1. SnMnS₄ (space group P2/m), two-dimensional crystal, 2-layer slab: rVV10 net magnetization 0.48 μB/atom